DFT results

| crystal | symmetry | system | functional | result |
|---|---|---|---|---|
| AuGaBr4 | C2/m | on the lattice of AuInBr4 | PBE+D3(BJ) | mean distance to the nearest neighbour 2.614 Å; mean distance from the Ga site to its 6 nearest neighbours 2.618 Å |
| ZrHf₂S₆ | P3̄m1 | under uniaxial strain of +1.5% in the [11̄00] direction, other dimensions fixed | PBE+D3(BJ) | mean distance to the nearest neighbour 2.549 Å; shortest distance from S to its first shell of neighbours 2.545 Å; longest distance from S to its first shell of neighbours 2.566 Å |
| NbWMo2 | Pm | +2% biaxial strain in the (001) plane, other dimensions held | PBEsol | mean distance to the nearest neighbour 2.741 Å; shortest distance from Mo to its first shell of neighbours 2.739 Å; longest distance from Mo to its first shell of neighbours 2.807 Å |
| ordered CuRuAs₀.₅Sb₀.₅ | P4mm | at the lattice parameters of Cu₂Fe₂AsSb | PBE | mean distance to the nearest neighbour 2.503 Å; mean distance from the Ru site to its 12 nearest neighbours 2.669 Å |
| NbW2Mo2Si10 | Fmmm | +1.6% biaxial strain in the (100) plane, other dimensions held | PBEsol | mean distance to the nearest neighbour 2.628 Å; shortest distance from Mo to its first shell of neighbours 2.626 Å; longest distance from Mo to its first shell of neighbours 2.686 Å |
| Ca2AsF | R-3m | on the lattice of Ca2PF | PBE | mean distance to the nearest neighbour 2.776 Å; mean distance from the As site to its 6 nearest neighbours 2.811 Å |
| CoPdNi2Si8 | Cm | +1.6% biaxial strain in the (001) plane, other dimensions held | r2SCAN | mean distance to the nearest neighbour 2.341 Å; shortest distance from Pd to its first shell of neighbours 2.458 Å; longest distance from Pd to its first shell of neighbours 2.519 Å |
| BiSbSe₂ | P3m1 | at the lattice parameters of BiSbTe₂ | PBE+D3(BJ) | mean distance to the nearest neighbour 2.946 Å; mean distance from the Se site to its first shell of neighbours 3.089 Å |